B1 MgO, Fe_Mg, charge +1, spin 5/2, about Oh symmetry, nucleus: O with 1 Fe at 2.05 Å and 5 Mg at 2.12 to 2.18 Å, 2.05 Å from the atom with the most spin, mean of 6 alike / hybrid DFT (HSE06) / PAW-sphere p spin population of the atom: 0.093 electrons
ordered Hf0.5Zr0.5O2 [No. 7], Al_Zr-Al_Zr complex, polar orthorhombic phase, Hf and Zr in alternate (001) planes, charge -1, spin 1/2, about C1 symmetry, nucleus: O with 1 Al at 1.86 Å, 1 Hf at 2.14 Å and 1 Zr at 2.29 Å, 2.85 Å from the atom with the most spin / hybrid DFT (HSE06) (remark: this charge is never the stable one) / PAW-sphere p spin population of the atom: 0.028 electrons
wurtzite AlN [P63mc], Be on Al's site next to Zn on Al's site, charge -1, spin 1/2, about Cs symmetry, nucleus: N with 1 Be at 1.81 Å, 2 Al at 1.90 Å and 1 Zn at 2.24 Å, with the most spin / hybrid DFT (HSE06) / PAW-sphere p spin population of the atom: 0.427 electrons
HfO2 [No. 29], F_O-Y_Hf complex, charge +1, spin 1/2, on the O site with 3 Hf at a mean 2.10 Å, about C1 symmetry, nucleus: O with 3 Hf at 2.09 to 2.17 Å, 2.7 Å from the atom with the most spin / hybrid DFT (HSE06) (remark: the electron may be partly the host's own) / PAW-sphere p spin population of the atom: 0.038 electrons
BN [No. 216], C_N-Mg_B complex, charge +1, spin 1/2, about C1 symmetry, nucleus: N with 3 B at 1.52 to 1.53 Å and 1 Mg at 1.93 Å, with the most spin / hybrid DFT (HSE06) (remark: probably depends on the cell's size) / PAW-sphere p spin population of the atom: 0.287 electrons
beta-Ga2O3 [No. 12], Ag_Ga, charge -1, spin 1/2, on the Ga site with 6 O at a mean 2.00 Å, about C1 symmetry, nucleus: O with 3 Ga at 1.85 to 2.04 Å and 1 Ag at 2.25 Å, 2.25 Å from the atom with the most spin / hybrid DFT (HSE06) / PAW-sphere p spin population of the atom: 0.067 electrons
monoclinic ZrO2, Hf_Zr-Ti_Zr complex, charge -2, spin 1, about C1 symmetry, nucleus: O with 2 Zr at 1.98 to 2.06 Å and 1 Ti at 2.15 Å, 2.15 Å from the atom with the most spin / hybrid DFT (HSE06) / PAW-sphere p spin population of the atom: -0.004 electrons